First-principles data

Compound, Space group, System, Theory, Result, measured
NaSbSe2, Pm, -, r²SCAN, density 4.60 g/cm³; energy above competing phases 19 meV/atom; cohesive energy 2.91 eV/atom, "NaSbSe2 (β, NaCl type, high-temperature modification, Fm-3m): density 4.73 g/cm³ (X-ray density)"
BiSn3Se4Br, Cm, -, r²SCAN+rVV10, density 5.95 g/cm³; energy above competing phases 55 meV/atom; cohesive energy 3.28 eV/atom, -
In2NbS2, R3m, -, r²SCAN+rVV10, density 5.88 g/cm³; energy above competing phases -3 meV/atom; cohesive energy 4.50 eV/atom; states at Fermi level 0.25 per eV per atom, -
La3ThO, Pm-3m, no spin, r²SCAN, density 8.03 g/cm³; cohesive energy 5.28 eV/atom; states at Fermi level 1.185 per eV per atom, -